compound & space group & system & method & result \\
\hline
K2Pt & Fm-3m & (111) surface, 8.6 Å film & HSE & ionization potential 3.44 eV \\
Mo$_{5}$VTi$_{2}$ & I4/mmm & Nb substitutional on vanadium, 1 of 4 replaced & GGA-PBEsol & density of states within about 0.4 eV of the Fermi level 0.995 states/eV per atom \\